Formula & Symmetry & System & Functional & Remark & avg. Fermi velocity vF [10⁵ m/s] \\
\hline
In2SbBi & P4mm & at 6 GPa & LAK & doubtful & 7.641 \\
YNbMo2 & #10 & - & PBEsol & doubtful & 3.805 \\